{"compound": "MoCr2", "space_group": "P63/mmc, no. 194", "system": "neutral carbon interstitial, 36-atom simulation cell", "method": "DFT-HSE06", "density of electronic states g(E) within roughly 0.4 eV on either side of the Fermi level [states/eV per atom]": 0.728}
{"compound": "Cd5Zn2S7", "space_group": "Cm", "system": "neutral S vacancy (site 4 of 7), 28-atom cell, from the pure elements", "method": "DFT-PBEsol", "remark": "doubtful: it relaxed to a cell whose proportions differ from the given one's by over 8%", "defect formation enthalpy ΔHf [eV]": 2.56}
{"compound": "Ca3Ga4Al2", "space_group": "C2/m, no. 12", "method": "SevenNet-0 (machine-learned potential)", "remark": "without LO-TO splitting", "highest-frequency Γ mode without LO–TO splitting [cm⁻¹]": 242}
{"compound": "La6OsI10", "space_group": "P-1, no. 2", "method": "DFT-HSE06", "computed largest gap near EF [eV]": 1.582, "computed energy gap between occupied and unoccupied states [eV]": 0.821}
{"compound": "Mg14ZrAl", "space_group": "Amm2, no. 38", "system": "gold substitutional on magnesium (site 5 of 7), site fraction 1/28", "method": "AM05", "remark": "doubtful: it includes the strain energy of another functional's geometry", "substitution energy E_sub [eV]": -1.14}
{"compound": "Hf5Zn", "space_group": "P4/mmm", "system": "neutral Hf interstitial, 24-atom cell, Zn-rich", "method": "DFT-PBEsol", "defect formation enthalpy ΔHf [eV]": 4.11}
{"compound": "(010)-oriented AgInTiS3 surface", "space_group": "Cmcm, no. 63", "system": "22.7 Å thick", "method": "HISS", "remark": "doubtful: it includes the strain energy of another functional's geometry", "specific surface energy [J/m^2]": 0.38}
{"compound": "BaAgBi", "space_group": "P4/nmm", "system": "(100) surface, 7.5 Å film", "method": "r2SCAN+D3(BJ)-ATM", "computed E_gap [eV]": 0.34}
{"compound": "(100)-oriented zinc tantalate surface", "space_group": "Imm2, no. 44", "system": "8.4 Å thick", "method": "HISS", "electron affinity [eV]": 2.95}
{"compound": "BaAuIn2Si", "space_group": "I4mm", "system": "(100) surface, 6.9 Å film", "method": "DFT-HSE06", "computed E_gap [eV]": 0.00}
{"compound": "Ra2ScSbO6", "space_group": "Fm-3m", "system": "Mg substituting for Sc, 1 in 4", "method": "DD-RSH-CAM", "remark": "doubtful: the moment doesn't fit the electron count, so bands are partly filled on this k-mesh", "computed largest gap near EF [eV]": 5.153, "computed energy gap between occupied and unoccupied states [eV]": 0.000, "total magnetic moment per cell [Bohr magnetons]": 0.500, "maximum local spin moment [Bohr magnetons]": 0.082}
{"compound": "Pt3Pd7", "space_group": "C2/m", "system": "(100) surface, 13.7 Å film", "method": "DFT (LDA)", "density of electronic states g(E) within roughly 0.2 eV on either side of the Fermi level [states/eV per atom]": 2.054}
{"compound": "yttrium scandate", "space_group": "R-3, no. 148", "system": "neutral missing scandium atom, 40-atom simulation cell", "method": "LC-ωPBE", "remark": "doubtful", "computed largest gap near EF [eV]": 7.431, "observed": "YScO3 (phase not stated): band gap 5.8 eV (film, co-sputtered on Ge)"}
{"compound": "(001)-oriented cobalt monogermanide surface", "space_group": "Pnma, no. 62", "system": "6.0 Å thick", "method": "optB86b-vdW", "vacuum work function [eV]": 4.76}
{"compound": "SrPt4Ge12", "space_group": "Im-3, no. 204", "system": "silicon substitutional on germanium, site fraction 1/24", "method": "DFT-PBEsol", "density of electronic states g(E) within roughly 0.4 eV on either side of the Fermi level [states/eV per atom]": 0.476}
{"compound": "(001)-oriented Hf2ZrCN2 surface", "space_group": "Immm, no. 71", "system": "9.7 Å thick", "method": "optB88-vdW", "remark": "doubtful: it includes the strain energy of another functional's geometry", "specific surface energy [J/m^2]": 3.10}
{"compound": "CsNaSb", "space_group": "I4/mmm", "system": "(100) surface, 10.9 Å film", "method": "DFT-PBEsol", "specific surface energy [J/m^2]": 0.30}
{"compound": "Zr2PdSi2", "space_group": "Immm, no. 71", "system": "neutral missing silicon atom, 35-atom simulation cell", "method": "DFT-r2SCAN", "average outward relaxation of the first-neighbor shell around the defect [Å]": -0.102, "largest host-atom relaxation distance [Å]": 0.123}
{"compound": "Sr2CaSnTe4", "space_group": "P2/m, no. 10", "system": "neutral missing strontium atom (site 1 of 2), 32-atom simulation cell", "method": "vdW-DF2", "remark": "doubtful", "total magnetic moment per cell [Bohr magnetons]": 0.308, "maximum local spin moment [Bohr magnetons]": 0.015}
{"compound": "BaMgAg", "space_group": "P4/nmm", "system": "(100) surface, 4.7 Å film", "method": "DFT-HSE06", "remark": "doubtful: it includes the strain energy of another functional's geometry", "specific surface energy [J/m^2]": 0.49}
{"compound": "PtCu2Al", "space_group": "I-4m2, no. 119", "system": "germanium substitutional on aluminum, site fraction 1/8", "method": "HISS", "density of electronic states g(E) within roughly 0.4 eV on either side of the Fermi level [states/eV per atom]": 0.261}
{"compound": "Na2Cd2AsP", "space_group": "P-4m2, no. 115", "method": "DFT-r2SCAN", "B0 [GPa]": 48}
{"compound": "Fe2Pt3Ni", "space_group": "P4/mmm", "system": "(101) surface, 10.4 Å film", "method": "HISS", "density of electronic states g(E) within roughly 0.2 eV on either side of the Fermi level [states/eV per atom]": 0.328, "spin polarisation near the Fermi level [%]": -24.88, "maximum local spin moment [Bohr magnetons]": 3.520}
{"compound": "UNi4Zn", "space_group": "F-43m, no. 216", "system": "neutral missing nickel atom, 24-atom simulation cell", "method": "DFT-r2SCAN", "density of electronic states g(E) within roughly 0.4 eV on either side of the Fermi level [states/eV per atom]": 1.090}
{"compound": "(11-20)-oriented NaF3 surface", "space_group": "R-3m, no. 166", "system": "7.4 Å thick", "method": "DFT-PBEsol", "computed E_gap [eV]": 1.93}
{"compound": "(11-20)-oriented ordered AlP0.2Sb0.8 surface", "space_group": "R3m, no. 160", "system": "4.3 Å thick", "method": "DFT (LDA)", "E_vac − E_VBM [eV]": 5.35}
{"compound": "(100)-oriented trirutile WV2O6 surface", "system": "7.0 Å thick", "method": "DFT-HSE06", "remark": "doubtful: it includes the strain energy of another functional's geometry", "specific surface energy [J/m^2]": 1.21}
{"compound": "Sn2Pb3STe4", "space_group": "Imm2, no. 44", "method": "PET-MAD-S 1.6 (machine-learned potential)", "B0 [GPa]": 33}
{"compound": "YInZnS3", "space_group": "Cmcm, no. 63", "method": "DFT-HSE06", "a [Å]": 3.956, "b [Å]": 14.30, "unit-cell parameter c [Å]": 10.57}
{"compound": "Mg2HgSe3", "space_group": "Cc", "system": "Tl substituting for Hg, 1 in 6", "method": "MACE-MPA-0 (machine-learned potential)", "substitution energy E_sub [eV]": 0.26}
{"compound": "orthorhombic InS", "space_group": "Pnnm", "method": "DFT-r2SCAN", "heat of formation [eV per atom]": -0.70, "observed": "formation enthalpy -138.1 kJ/mol (298.15 K)"}
{"compound": "(110)-oriented MgAgBi surface", "space_group": "F-43m, no. 216", "system": "16.4 Å thick", "method": "HSEsol", "remark": "doubtful: it includes the strain energy of another functional's geometry", "specific surface energy [J/m^2]": 0.61}